Computed values

crystal  space group  functional  result
Nb2RhZn  Pmmm  r²SCAN  plasma frequency 5.93 eV; rms Fermi velocity ⟨v_F²⟩^(1/2) 6.02 ×10⁵ m/s; ρ0 × λ 9.07 ×10⁻¹⁶ Ω m²; ωp,min 5.73 eV; maximum plasma frequency 6.10 eV; figure of merit ρλ along the optimal transport axis 8.47 ×10⁻¹⁶ Ω m²
HfTi3C2S2  P3m1, trigonal  r²SCAN  plasma frequency 2.67 eV; rms Fermi velocity ⟨v_F²⟩^(1/2) 4.34 ×10⁵ m/s; ρ0 × λ 32.7 ×10⁻¹⁶ Ω m²; ωp,min 2.18 eV; maximum plasma frequency 2.88 eV; figure of merit ρλ along the optimal transport axis 28.1 ×10⁻¹⁶ Ω m²
Ca2YPd3 intermetallic  Cmmm, orthorhombic  r²SCAN  plasma frequency 4.72 eV; rms Fermi velocity ⟨v_F²⟩^(1/2) 6.47 ×10⁵ m/s; ρ0 × λ 15.7 ×10⁻¹⁶ Ω m²; ωp,min 4.68 eV; maximum plasma frequency 4.76 eV; figure of merit ρλ along the optimal transport axis 15.1 ×10⁻¹⁶ Ω m²
Ta5W4Mo intermetallic  P4/mmm, tetragonal  r²SCAN  plasma frequency 7.34 eV; rms Fermi velocity ⟨v_F²⟩^(1/2) 6.65 ×10⁵ m/s; ρ0 × λ 7.02 ×10⁻¹⁶ Ω m²; ωp,min 6.56 eV; maximum plasma frequency 7.70 eV; figure of merit ρλ along the optimal transport axis 6.36 ×10⁻¹⁶ Ω m²
Sr2PdAg2 intermetallic  C2/m, monoclinic  r²SCAN  plasma frequency 3.46 eV; rms Fermi velocity ⟨v_F²⟩^(1/2) 5.60 ×10⁵ m/s; ρ0 × λ 24.8 ×10⁻¹⁶ Ω m²; ωp,min 3.08 eV; maximum plasma frequency 4.04 eV; figure of merit ρλ along the optimal transport axis 19.6 ×10⁻¹⁶ Ω m²
ruthenium iridium oxide Ru3IrO8  Immm, orthorhombic  r²SCAN  plasma frequency 2.55 eV; rms Fermi velocity ⟨v_F²⟩^(1/2) 2.55 ×10⁵ m/s; ρ0 × λ 21.8 ×10⁻¹⁶ Ω m²; ωp,min 2.36 eV; maximum plasma frequency 2.70 eV; figure of merit ρλ along the optimal transport axis 20.1 ×10⁻¹⁶ Ω m²
mercury cadmium fluoride Hg4CdF12  I4/mmm, tetragonal  r²SCAN  plasma frequency 2.30 eV; rms Fermi velocity ⟨v_F²⟩^(1/2) 3.30 ×10⁵ m/s; ρ0 × λ 32.6 ×10⁻¹⁶ Ω m²; ωp,min 1.75 eV; maximum plasma frequency 3.12 eV; figure of merit ρλ along the optimal transport axis 20.1 ×10⁻¹⁶ Ω m²
MnCr2GeTe6  R3  r2SCAN+rVV10  plasma frequency 1.82 eV; rms Fermi velocity ⟨v_F²⟩^(1/2) 3.40 ×10⁵ m/s; ρ0 × λ 52.9 ×10⁻¹⁶ Ω m²; ωp,min 1.72 eV; maximum plasma frequency 2.00 eV; figure of merit ρλ along the optimal transport axis 44.1 ×10⁻¹⁶ Ω m²
BaPdZnSn2 intermetallic  P4/nmm, tetragonal  r²SCAN  plasma frequency 4.61 eV; rms Fermi velocity ⟨v_F²⟩^(1/2) 7.02 ×10⁵ m/s; ρ0 × λ 16.9 ×10⁻¹⁶ Ω m²; ωp,min 3.19 eV; maximum plasma frequency 5.17 eV; figure of merit ρλ along the optimal transport axis 13.3 ×10⁻¹⁶ Ω m²
CaPtAl4 intermetallic  Pmma, orthorhombic  r²SCAN  plasma frequency 3.13 eV; rms Fermi velocity ⟨v_F²⟩^(1/2) 5.85 ×10⁵ m/s; ρ0 × λ 32.9 ×10⁻¹⁶ Ω m²; ωp,min 2.92 eV; maximum plasma frequency 3.37 eV; figure of merit ρλ along the optimal transport axis 29.7 ×10⁻¹⁶ Ω m²
magnesium cobalt rhodium silicide MgCoRhSi  F-43m, cubic  r²SCAN  plasma frequency 4.36 eV; rms Fermi velocity ⟨v_F²⟩^(1/2) 5.84 ×10⁵ m/s; ρ0 × λ 16.4 ×10⁻¹⁶ Ω m²
BaSrPt2Ga2  P-3m1  r²SCAN  plasma frequency 4.51 eV; rms Fermi velocity ⟨v_F²⟩^(1/2) 6.19 ×10⁵ m/s; ρ0 × λ 16.8 ×10⁻¹⁶ Ω m²; ωp,min 2.69 eV; maximum plasma frequency 5.18 eV; figure of merit ρλ along the optimal transport axis 13.4 ×10⁻¹⁶ Ω m²
HfSn2  P6222  r²SCAN  plasma frequency 4.68 eV; rms Fermi velocity ⟨v_F²⟩^(1/2) 7.01 ×10⁵ m/s; ρ0 × λ 16.3 ×10⁻¹⁶ Ω m²; ωp,min 4.35 eV; maximum plasma frequency 4.84 eV; figure of merit ρλ along the optimal transport axis 15.0 ×10⁻¹⁶ Ω m²
Mg3Rh2Ag2  Cmmm  r²SCAN  plasma frequency 5.50 eV; rms Fermi velocity ⟨v_F²⟩^(1/2) 7.95 ×10⁵ m/s; ρ0 × λ 13.5 ×10⁻¹⁶ Ω m²; ωp,min 5.36 eV; maximum plasma frequency 5.60 eV; figure of merit ρλ along the optimal transport axis 12.5 ×10⁻¹⁶ Ω m²
Ta5W4Fe  P4/mmm  r²SCAN  plasma frequency 5.65 eV; rms Fermi velocity ⟨v_F²⟩^(1/2) 5.93 ×10⁵ m/s; ρ0 × λ 10.2 ×10⁻¹⁶ Ω m²; ωp,min 4.04 eV; maximum plasma frequency 6.30 eV; figure of merit ρλ along the optimal transport axis 8.17 ×10⁻¹⁶ Ω m²
Ca3MgSc3Se8  R-3m  r²SCAN  plasma frequency 2.30 eV; rms Fermi velocity ⟨v_F²⟩^(1/2) 4.36 ×10⁵ m/s; ρ0 × λ 40.9 ×10⁻¹⁶ Ω m²; ωp,min 2.15 eV; maximum plasma frequency 2.37 eV; figure of merit ρλ along the optimal transport axis 39.2 ×10⁻¹⁶ Ω m²
La4Mg3Pd intermetallic  P4/mmm, tetragonal  r²SCAN  plasma frequency 3.09 eV; rms Fermi velocity ⟨v_F²⟩^(1/2) 3.61 ×10⁵ m/s; ρ0 × λ 21.1 ×10⁻¹⁶ Ω m²; ωp,min 3.00 eV; maximum plasma frequency 3.14 eV; figure of merit ρλ along the optimal transport axis 19.6 ×10⁻¹⁶ Ω m²
cesium silver lanthanum fluoride Cs3Ag2LaF9  P-3m1, trigonal  r²SCAN  plasma frequency 0.55 eV; rms Fermi velocity ⟨v_F²⟩^(1/2) 1.04 ×10⁵ m/s; ρ0 × λ 192 ×10⁻¹⁶ Ω m²; ωp,min 0.38 eV; maximum plasma frequency 0.62 eV; figure of merit ρλ along the optimal transport axis 163 ×10⁻¹⁶ Ω m²
W5Mo  Cmmm  r²SCAN  plasma frequency 7.14 eV; rms Fermi velocity ⟨v_F²⟩^(1/2) 8.80 ×10⁵ m/s; ρ0 × λ 9.07 ×10⁻¹⁶ Ω m²; ωp,min 6.99 eV; maximum plasma frequency 7.22 eV; figure of merit ρλ along the optimal transport axis 8.75 ×10⁻¹⁶ Ω m²
V3MnAl2 intermetallic  P4mm, tetragonal  r²SCAN  plasma frequency 2.48 eV; rms Fermi velocity ⟨v_F²⟩^(1/2) 3.04 ×10⁵ m/s; ρ0 × λ 25.3 ×10⁻¹⁶ Ω m²; ωp,min 0.44 eV; maximum plasma frequency 3.02 eV; figure of merit ρλ along the optimal transport axis 17.1 ×10⁻¹⁶ Ω m²
lanthanum manganese copper germanide La2Mn3CuGe4  P-4m2, tetragonal  r²SCAN  plasma frequency 1.71 eV; rms Fermi velocity ⟨v_F²⟩^(1/2) 1.90 ×10⁵ m/s; ρ0 × λ 38.0 ×10⁻¹⁶ Ω m²; ωp,min 1.29 eV; maximum plasma frequency 1.88 eV; figure of merit ρλ along the optimal transport axis 32.2 ×10⁻¹⁶ Ω m²
La2CuAu3  Fmmm  r²SCAN  plasma frequency 4.46 eV; rms Fermi velocity ⟨v_F²⟩^(1/2) 5.26 ×10⁵ m/s; ρ0 × λ 14.1 ×10⁻¹⁶ Ω m²; ωp,min 3.70 eV; maximum plasma frequency 4.92 eV; figure of merit ρλ along the optimal transport axis 11.8 ×10⁻¹⁶ Ω m²
CaIr2Al4 intermetallic  Pnma, orthorhombic  r²SCAN  plasma frequency 3.52 eV; rms Fermi velocity ⟨v_F²⟩^(1/2) 4.19 ×10⁵ m/s; ρ0 × λ 17.8 ×10⁻¹⁶ Ω m²; ωp,min 2.81 eV; maximum plasma frequency 4.37 eV; figure of merit ρλ along the optimal transport axis 12.0 ×10⁻¹⁶ Ω m²
CuAl2S4  I-42m  r²SCAN  plasma frequency 1.70 eV; rms Fermi velocity ⟨v_F²⟩^(1/2) 2.30 ×10⁵ m/s; ρ0 × λ 42.2 ×10⁻¹⁶ Ω m²; ωp,min 1.03 eV; maximum plasma frequency 1.95 eV; figure of merit ρλ along the optimal transport axis 33.6 ×10⁻¹⁶ Ω m²